Computed values

Formula & Symmetry & Case & Method & Remark & Result \\
\hline
gaseous SnCpCl3 & - & name: trichloro(cyclopentadienyl)tin & ωB97M-V//ωB97X-D3(BJ) & - & contribution of tin 5s atomic orbitals to the molecular orbital holding the excess electron in the relaxed anion 30 %; contribution of carbon 2p atomic orbitals to the molecular orbital holding the excess electron in the relaxed anion 29 %; contribution of chlorine 3p atomic orbitals to the molecular orbital holding the excess electron in the relaxed anion 23 %; contribution of tin 5p atomic orbitals to the molecular orbital holding the excess electron in the relaxed anion 13 %; rms radius of the anion orbital holding the extra electron after geometry relaxation 2.4 Å \\
hydroxylated monoclinic ZrO2(-111), with 4.5 bridging OH per nm² & - & pyridine adsorbed, 1.33 nm² cell, gas at 10 Pa & transition-state theory on HSE06-D3(BJ)//r²SCAN+rVV10 & not checked against measurements; includes a rearrangement of the surface & log10 of the fractional coverage of physisorbed or chemisorbed intact molecules in equilibrium with the gas at 250 °C, not counting reactions -0.7 \\
CoCl2(10-14) & - & reaction Co(py)* + 2 Cl* → Co vacancy + CoCl2(py)(g) (py = pyridine) at a top Co atom (originally bonded to 5 Cl), 1.49 nm² cell & rev-vdW-DF2//r²SCAN+rVV10 & not checked against measurements & E$_{des}$(etch product) 1.96 eV \\
a-InGaZnO (In:Ga:Zn = 5:1:6) with one O atom replaced by F & - & O site whose first shell was Zn at 1.91, 1.93, 1.94 and 1.98 Å, electron chemical potential at the CBM, atomic chemical potentials set by ½F$_{2}$ and ½O$_{2}$ & r2SCAN & a learned potential made the glass; not checked against measurements; one site in one model & formation energy of the defect in the +1 charge state -1.25 eV \\
isolated slab with 8 metal-atom layers built from bulk P21/c Hf$_{0.5}$Zr$_{0.5}$O$_{2}$ in the ($\bar{1}$01) orientation & - & Hf/Zr/Hf/Zr plane sequence, 3 O replaced per side per 35 Å² cell, with 2 F for every O removed & PBEsol on r²SCAN+rVV10 geometries & not checked against measurements & surface energy γ (mean of both faces, relative to the crystal and free HF and H2O at 0 K) -0.8 J/m2; ΔE vs. bulk m-phase (P21/c) and free HF and H$_{2}$O at 0 K -228.4 meV per cation; reaction energy relative to the bare film per O replaced by 2 F, consuming HF and releasing H$_{2}$O (negative if favorable) -1.632 eV; vacuum-level difference ΔE$_{vac}$ between the two sides (absolute value) 0.00 eV \\
entrance-channel complex of the gas-phase C$_{6}$H$_{5}$NH$_{2}$ + Si(OCH$_{3}$)(OSiH$_{3}$)$_{3}$ → CH$_{3}$OH + Si(OSiH$_{3}$)$_{3}$(NHC$_{6}$H$_{5}$) reaction & - & singlet; second reactant: a molecular model of a methoxy group; surface modeled: silica & PW6B95-D3(BJ)//ωB97X-D3(BJ) & not checked against measurements & enthalpy at 298 K with respect to the infinitely separated reactants -33.6 kJ/mol \\
homolytic cleavage of the Sr–Br bond in gaseous SrBr & - & - & r²SCAN-D4//ωB97X-D3(BJ) & not checked against measurements & bond strength (BDE, 0 K) 4.03 eV \\
gaseous 1-dimethylamino-2-propanol (Hdmap) & - & C atom (bonded to 3 H and N; one of 2 alike), single molecule in vacuum & r²SCAN on r²SCAN+rVV10 geometries & - & ground-state partial charge on C from Bader analysis 0.51 e; Bader charge on core-ionised C, counting the hole's positive charge -0.75 e \\
a-InGaZnO (In:Ga:Zn = 3:1:1) with one O atom replaced by N & - & O site, d(O–Zn) = 2.00, 2.06 Å and d(O–In) = 2.12, 2.21 Å in the defect-free cell, E$_{F}$ = E$_{CBM}$, chemical potentials from ½N$_{2}$ and ½O$_{2}$ & HISS & a learned potential made the glass; not checked against measurements, and a related check on crystals missed; one site in one model & formation energy of the defect in the +1 charge state 5.91 eV; formation energy of the defect in the -1 charge state 3.92 eV \\
an O vacancy near the interface of SiO2 on 4H-SiC(11-20) & - & 0.6 Å into the amorphous SiO2 from interface 1, at a site bonded to 2 Si & HSE06 & one site in one model & total spin magnetization in charge state 0 0.00 Bohr magnetons; d$_{min}$(Si–Si) across the vacancy, q = 0 2.43 Å \\
CH2CC adsorbed on Al/Ni-terminated NiAl(110) & - & - & RPBE//rev-vdW-DF2 & the same calculation in rev-vdW-DF2 missed its lab check & formation energy (reference species: CH$_{4}$(g), H$_{2}$(g)) 5.36 eV \\
a-SiO$_{2}$ slab with 4.1 surface OH per nm² & - & reaction O-H* + HfCp(OMe)3 → O-Hf(OMe)3* + CpH (HfCp(OMe)3 = (cyclopentadienyl)trimethoxohafnium), 1.45 nm² of surface per supercell & ωB97M-V//r²SCAN+rVV10 & not checked against measurements; one patch of a glass that a learned potential made; the reference surface relaxed to a lower form; the slab has a lower form & ΔE, separated reactants → adsorbed products -1.75 eV; ΔE$_{r}$ for non-interacting reactants going to non-interacting products -0.87 eV; product desorption energy 0.88 eV \\
the reaction 2 NiCp2(g) + Si3H8(g) → Ni2Si(s) + 2 cyclo[CH(SiH3)CHCHCHCH](g) + 2 CpH(g) & - & - & ωB97M-V with measured sublimation enthalpies and rev-vdW-DF2's formation energy of the solid & this method missed its lab check & enthalpy change of the reaction at 298 K -3.72 eV \\
bare a-InGaZnO$_{4}$ surface & - & surface Ga atom (bonded to 4 O, and to O of the adsorbate; 2.2 Å below the adsorbate-free surface's top heavy atom) beside intact adsorbed RuO4, adsorption density 0.86 nm⁻² & HSE06 ΔSCF on r²SCAN+rVV10 geometries & its lab check passed, but had no case like this; one small patch, and a learned potential made the glass & Ga 2p3/2 chemical shift referenced to the substrate's own Ga 2p3/2 line 0.65 eV \\
perovskite-type KNbO$_{3}$ & - & epitaxial (001) film, in-plane biaxial strain of +3%, orthorhombic Amm2, pseudocubic a ≤ b & LDA & not checked against measurements; the cell is polar, so this may be a frozen ferroelectric's response & ionic contribution to the polarization based on formal charges 33.0 μC cm⁻² \\
Ga$_{2}$O$_{3}$ (amorphous) & - & Ga atom (neighbours O at 1.81, 1.87, 1.97 and 2.17 Å; nearest metal Ga at 2.98 Å; 1.86 Å from the defect) at an O vacancy (charge +1; the missing O was bonded to 3 Ga; nearest metals Ga at 1.7 Å, Ga at 1.9 Å, Ga at 2.5 Å, Ga at 3.0 Å and Ga at 3.5 Å) & LAK on r²SCAN geometries & not checked against measurements; a learned potential made the glass; the isotropic part lacks core polarization; this form is never the stable one in HSE06 & Fermi contact term of the ⁶⁹Ga nucleus 602 MHz; gallium-69 principal hyperfine value of least magnitude 555 MHz; ⁶⁹Ga hyperfine coupling A$_{yy}$ (intermediate-magnitude principal value) 559 MHz; ⁶⁹Ga hyperfine coupling A$_{zz}$ (largest-magnitude principal value) 692 MHz \\
TaN & P$\bar{6}$m2 & isolated 2.16 nm thick (0001) slab, conduction along [1$\bar{1}$00] at 300 K, 15 layers of atoms, each face ending in tantalum & PBEsol + non-self-consistent spin-orbit coupling on rescaled r²SCAN geometries & not checked against measurements; functionals differ widely on its moments & ballistic Landauer conductance per unit width at μ − E$_{F}$ = -0.2 eV 10.5 G₀/nm; ballistic Landauer conductance per unit width at μ − E$_{F}$ = -0.1 eV 9.52 G₀/nm; ballistic Landauer conductance per unit width at μ − E$_{F}$ = +0.1 eV 6.84 G₀/nm; ballistic Landauer conductance per unit width at μ − E$_{F}$ = +0.2 eV 5.69 G₀/nm \\
gas-phase dissociative ionization e⁻ + MgCl(NMe2) → MgCl + NMe2⁺ + 2 e⁻ & - & - & ωB97M-V//ωB97X-D3(BJ) & not checked against measurements; a ground state's spin is unsure; the ion is taken intact, though it has a lower isomer & reaction threshold energy from thermochemistry at 0 K 11.70 eV \\
diamond cubic Si & Fd-3m & Au on Si's site next to N on Si's site, charge 0, spin 1, about C3v symmetry, nucleus: Si with 4 Si at 2.36 Å, 5.9 Å from the atom with the most spin, mean of 3 alike & DD-PBE0 on HSE06 geometries & the ground state is unsure; the isotropic part lacks core polarization & ²⁹Si isotropic hyperfine coupling constant -5.81 MHz; anisotropic HF interaction constant b for ²⁹Si (defined by A∥ = a + 2b) -1.39 MHz \\
Cu atom at the [1$\bar{2}$10]-axis symmetric tilt grain boundary on the (10$\bar{1}$1) plane of hcp Ru & - & one solute per 0.66 nm² of boundary area & PBEsol & the same calculation in r2SCAN missed its lab check & energy change on moving the solute from a substitutional site in bulk Ru to the most stable segregation site -0.55 eV \\
m-HfO$_{2}$($\bar{1}$11) fluorinated to 18.3 F atoms/nm² & - & one impact of a neutral 35 eV Ar atom, normally incident, aimed 1.14 Å from F at height 1.0 Å and 1.30 Å from Hf at depth 0.5 Å, substrate temperature 0 K, depths relative to the highest substrate atom, negative above it & r²SCAN molecular dynamics & one trajectory, not a mean & potential energy change at 1 fs -0.02 eV; potential energy change at 6 fs 0.10 eV; potential energy change at 11 fs 1.27 eV; potential energy change at 16.3 fs 5.89 eV; potential energy change at 18.5 fs 7.29 eV; potential energy change at 22.2 fs 6.88 eV \\
a stack of α-In2Se3 (fourfold side up), α-In2Se3 (fourfold side down) and α-In2Se3 (fourfold side down) (bottom to top) in AcBbA BaAcB AbBcA stacking & - & sites lettered from the bottom, anions in capitals & rev-vdW-DF2 & not checked against measurements; rough, as the gap is nearly or fully closed & VB edge position relative to E$_{vac}$ on the upper side -6.480 eV; conduction band edge with respect to the vacuum level above the slab -6.562 eV \\
a-Y$_{2}$O$_{3}$-coated a-SiO$_{2}$ & - & O atom (bonded to 2 Si at 1.63 to 1.71 Å and 1 Y at 2.41 Å; 1.2 Å into the amorphous SiO2 from the interface) in a stack & HSE06 & one small model of the interface & IAO atomic charge of oxygen in the electronic ground state -0.88 e \\
gaseous ZnF & - & name: zinc monofluoride & binary-encounter-Bethe (BEB) theory on Hartree-Fock orbitals with an ωB97M-V threshold & not checked against measurements & total electron-impact ionization cross section at the peak 3.91 Å²; electron impact energy at maximum σ$_{ion}$ 103 eV \\